DFT results

Ca<sub>2</sub>V<sub>3</sub>O<sub>8</sub> (C2/m) (under biaxial strain of +1.5% in the (001) plane, other dimensions fixed) was studied in PBEsol+DMFT, where its long-time d-shell moment in the paramagnet (maximum over sites) equals 0.998 Bohr magnetons and its maximum instantaneous local moment of a d shell equals 1.564 Bohr magnetons.

ZrNiAs (Cmcm) (under biaxial strain of +1.6% in the (001) plane, other dimensions fixed) was studied in PBEsol+DMFT, where its long-time d-shell moment in the paramagnet (maximum over sites) equals 0.067 Bohr magnetons, its maximum instantaneous local moment of a d shell equals 1.045 Bohr magnetons and its quasiparticle mass enhancement equals 1.123.

NiAgF4 (C2/m) (on the lattice of PdAgF4) was studied in PBEsol+DMFT, where its long-time d-shell moment in the paramagnet (maximum over sites) equals 1.861 Bohr magnetons and its maximum instantaneous local moment of a d shell equals 1.900 Bohr magnetons.

Within PBEsol+DMFT, CrS (P6<sub>3</sub>/mmc) (remark: not the ground state) is found to have a long-time d-shell moment in the paramagnet (maximum over sites) of 3.864 Bohr magnetons and a maximum instantaneous local moment of a d shell of 4.011 Bohr magnetons.

Within PBEsol+DMFT, LiMgPdSn-type MnFeCoGa ((001)-plane biaxial strain: -0.75%) is found to have a long-time d-shell moment in the paramagnet (maximum over sites) of 3.126 Bohr magnetons and a maximum instantaneous local moment of a d shell of 3.384 Bohr magnetons.

Ba<sub>3</sub>NiO<sub>4</sub> (R-3c) ((0001)-plane biaxial strain: -0.5%) was studied in PBEsol+DMFT, where its long-time d-shell moment in the paramagnet (maximum over sites) equals 1.876 Bohr magnetons and its maximum instantaneous local moment of a d shell equals 1.922 Bohr magnetons.

Within PBEsol+DMFT, Ca2Ti2As2OCl2 (I4/mmm) (+1.5% biaxial strain in the (001) plane, other dimensions held) is found to have a long-time d-shell moment in the paramagnet (maximum over sites) of 0.363 Bohr magnetons, a maximum instantaneous local moment of a d shell of 1.500 Bohr magnetons and a quasiparticle mass enhancement of 1.464.

V<sub>3</sub>Se<sub>4</sub> (P-1) (ε_[001] = +1.5%, uniaxial) was studied in PBEsol+DMFT, where its long-time d-shell moment in the paramagnet (maximum over sites) equals 2.129 Bohr magnetons and its maximum instantaneous local moment of a d shell equals 2.563 Bohr magnetons.